First-principles data

- reaction H2* → 2 H* on Mo(110) precovered with 2.3 PhEt per nm², 1.75 nm² cell, PhEt: ethylbenzene: rev-vdW-DF2 length of the breaking H-H bond at the TS 1.06 Å, modulus of the imaginary harmonic frequency of the transition structure on a rigid slab 713 cm-1, net Bader charge of the adsorbate at the transition state -0.34 e, ZPVE correction to the forward barrier height -0.07 eV
- the reaction H2* → 2 H* on Ru(0001) precovered with 2.5 (Cp) per nm², 1.59 nm² cell: rev-vdW-DF2 length of the breaking H-H bond at the TS 1.03 Å, modulus of the imaginary harmonic frequency of the transition structure on a rigid slab 171 cm-1, net Bader charge of the adsorbate at the transition state -0.14 e